First-principles data

At the harmonic transition-state theory on r2SCAN+rVV10//rev-vdW-DF2 level, the elementary step CH$_{3}$CH$_{2}$OH* → CH$_{3}$CHOH* + H* over Ru(0001) in the presence of 1.3 adsorbed PhEt molecules per nm² (1.59 nm² cell, PhEt: ethylbenzene) (remark: the same calculation in rev-vdW-DF2 missed its lab check on clean surfaces' barriers; any barrier to entering the layer is left out) shows a log10 of the reactive sticking coefficient at 300 °C, neglecting site blocking by the layer of -2.4. At the harmonic transition-state theory on rev-vdW-DF2 level, the reaction MoO2Br2* → MoOBr2* + O* on Mo(110) precovered with 5.3 Br per nm² (1.12 nm² cell) (remark: this method missed its lab check on clean surfaces' barriers; the saddle has no imaginary mode on a rigid slab; the layer rearranges into a higher form than its reference, and a lower one may exist; may be too fast, as any rise to the separated fragments isn't counted) shows a log10 of the reactive sticking coefficient at 300 °C, neglecting site blocking by the layer of 0.0. According to harmonic transition-state theory on RPBE//rev-vdW-DF2, the reaction SiH4* → SiH3* + H* on Rh(111) precovered with 1.9 acac per nm² (1.57 nm² cell, acac: acetylacetonate) (remark: any barrier to entering the layer is left out; the saddle is mainly another motion than the bond's breaking) has a log10 of the reactive sticking coefficient at 300 °C, neglecting site blocking by the layer of -7.5.